Compound & Space group & System & Functional & Remark & Result \\
\hline
perovskite-structured KNbO$_3$ & - & (001) film, +1% biaxial epitaxial strain, Amm2, a$_{pc}$ ≤ b$_{pc}$ & DFT-LDA & the same calculation in r2SCAN+rVV10 missed its lab check; the cell is polar, so this may be a frozen ferroelectric's response; r2SCAN+rVV10 missed a lab check of how strain shifts anatase's soft mode & soft-mode frequency along a 215 cm-1; soft-mode frequency along b 215 cm-1; soft-mode frequency along c 108 cm-1; soft-mode share of the ionic permittivity along a 0.45; soft-mode share of the ionic permittivity along b 0.45; soft-mode share of the ionic permittivity along c 0.96 \\
H-terminated Si(111) with one H per top-layer Si atom & - & etch step (*Si)SiH2Cl + HF(g) → *SiH + SiH2ClF(g) (HF breaking the last Si-Si back bond), surface unit cell of 1.15 nm² & RPBE//r2SCAN+rVV10 & not checked against measurements & adsorption energy before reaction (negative if bound) -0.06 eV; reaction energy (from the separated reactants to the separated products) -1.25 eV; reaction energy (from the separated reactants to the adsorbed products, before desorption) -1.11 eV; desorption energy of the gaseous product -0.14 eV \\
GaAs & - & silicon substitutional on arsenic neighboring a nitrogen substitutional on arsenic, charge -1, atom: Ga with 1 N at 2.10 Å, 1 Si at 2.42 Å and 2 As at 2.54 Å, 2.1 Å from the defect & r²SCAN & - & Bader charge of Ga (ground state) 0.68 e; change in the Bader charge of Ga (from the perfect crystal) 0.01 e \\
PdBe$_5$ & F$\bar{4}$3m, cubic & r2SCAN-optimized geometry & HSE06 + Boltzmann transport with a constant relaxation time & the same calculation in r2SCAN missed its lab check on Hall coefficients for a constant mean free path & ordinary weak-field Hall coefficient at 295 K (negative if electron-like) 20.7 ×10⁻¹⁰ m³/C \\
H_i in a-In-Ga-Zn-O (In:Ga:Zn = 1:3:6) & - & charge: -1, geometry: hydroxyl, O–Ga: 1.92 Å, O–Zn: 1.98 Å, H to next O: 1.89 Å & r²SCAN & a learned potential made the glass; this method's wavenumbers just missed their lab check & harmonic O-H stretch wavenumber 3436 cm-1; O-H bond length 0.980 Å; Bader charge of H 0.61 e \\
freestanding (110)-oriented tetragonal ZrO$_2$ (P42/nmc) thin film with a thickness of 5 cation layers & - & Miller indices referred to a 3.6 × 3.6 × 5.2 Å cell, clean surface, symmetry-constrained & LDA on r2SCAN+rVV10 geometries & not checked against measurements & energy of the crystal that it was cut from relative to the bulk monoclinic (P21/c) phase 54.7 meV per cation \\
Ni(CO)4 adsorbed on Al/Ni-terminated NiAl(110) precovered with 5.3 CH3 per nm² & - & 0.94 nm² cell & r2SCAN+rVV10//rev-vdW-DF2 & the same calculation in rev-vdW-DF2 missed its lab check on clean surfaces; the layer rearranges into a lower form than its reference; it binds differently on the clean surface & change in adsorption energy from the clean surface (positive if weaker) 0.28 eV \\
HfZrO$_4$ & Pc, monoclinic & hydrogen interstitial defect neighboring a fluorine substitutional on oxygen, polar orthorhombic phase, Hf and Zr in alternate (001) planes, charge -1, spin 1/2, on the O site with 1 Hf and 2 Zr at a mean 2.11 Å, about C1 symmetry, nucleus: Zr with 1 H at 2.04 Å, 6 O at 2.06 to 2.55 Å and 1 F at 2.50 Å, 3.51 Å from the atom with the most spin & r2SCAN on HSE06 geometries & not checked against measurements; this charge is never the stable one & quadrupole coupling eQVzz/h of ⁹¹Zr 32.1 MHz \\
an O vacancy with added S near the interface of amorphous Al2O3 on amorphous InGaZnO4 & - & 0.2 Å into the amorphous InGaZnO4 from interface 1 & HSE & one site in one model & net spin moment (charge state +2) 0.00 μB; length of the S atom's shortest bond, to O (charge state +2) 1.617 Å; intrinsic atomic orbital (IAO) charge of the S atom (charge state +2) 0.17 e \\
gas-phase EI fragmentation pathway WF$_3$Cl$_2$ + e⁻ → WF$_3$Cl + Cl⁺ + 2e⁻ & - & - & CCSD(T)//ωB97X-D3(BJ) & not checked against measurements; a ground state's spin is unsure & thermochemical threshold energy at 0 K 16.18 eV \\
polar orthorhombic (Pca21) ZrO$_2$ with In on 6.25% of the cation sites and compensating vacancies on 1.56% of the O sites & - & biaxially strained (+2%) (001) film, one Zr$_{30}$In$_2$O$_{63}$ special quasi-random supercell, monodomain state, direction 1 the long axis and direction 3 the polar axis, with P measured from fluorite & GGA-PBEsol & not checked against measurements & piezoelectric constant e33 -1.90 C/m²; piezoelectric constant e31 -2.63 C/m²; piezoelectric constant e32 -1.83 C/m²; piezoelectric constant e15 -0.43 C/m²; piezoelectric constant e24 0.59 C/m² \\
OH-terminated amorphous SiO$_2$ (4.1 OH nm⁻²) & - & band of the bend of SiH bonded to Cl and two O (2 modes per cell) at the reacting site after the step O-SiHCl2* + H2O → O-SiHCl(OH)* + HCl (earlier: SiHCl3 binds at O-H and loses Cl as HCl), 1.5 nm² supercell & GGA-PBEsol & not checked against measurements; one small patch, and a learned potential made the glass; the product may have lower forms; rough, from few k-points & infrared intensity (per cell, summed over both in-plane directions) 250 km/mol \\
LiTaO$_3$ & R3c, rhombohedral & LiNbO$_3$ prototype, fully relaxed shear in the (01$\bar{1}$2)[01$\bar{1}$$\bar{1}$] slip system & r²SCAN & not checked against measurements & engineering shear strain at the peak stress 14.9 % \\
reaction of the silicon oxynitride model cluster Si(OSiH$_3$)$_2$(NH$_2$)-NHSiH$_3$ with aqueous HF$_2$⁻ to break the Si–N bond & - & explicit solvation by 3 further H2O, 1 mol dm⁻³ etchant, by an associative mechanism & ωB97M-V/SMD//B3LYP-D4 & this method missed its lab check & electronic energy of the reactant complex relative to the separated reactants -36.0 kJ/mol; electronic energy of the first transition state relative to the separated reactants (Si-F forms) -36.5 kJ/mol; electronic energy of the first intermediate relative to the separated reactants (adduct) -114.1 kJ/mol; electronic energy of the second transition state relative to the separated reactants (Si-F forms) -67.8 kJ/mol; electronic energy of the second intermediate relative to the separated reactants (adduct) -113.1 kJ/mol; electronic energy of the third transition state relative to the separated reactants (H transfer) -79.8 kJ/mol \\
MgO & - & nitrogen substitutional on oxygen, charge state +1, 2 unpaired electrons & HSE & - & distance from N to Mg (the 6 nearest Mg) 2.20 Å; stretching force constant between N and Mg (the 6 nearest Mg) 2.1 eV/Å² \\
monoclinic HfO2 & P21/c & N on O's site next to N on O's site, charge +1, spin 1/2, on the O site with 3 Hf at a mean 2.08 Å and the O site with 3 Hf at a mean 2.08 Å, about C1 symmetry, nucleus: Hf with 5 O at 2.09 to 2.17 Å and 2 N at 2.10 to 2.19 Å, 2.1 Å from the atom with the most spin & HSE & - & net spin on the atom (in its Voronoi cell) 0.000 electrons; net d spin on the atom (in its PAW sphere) -0.004 electrons \\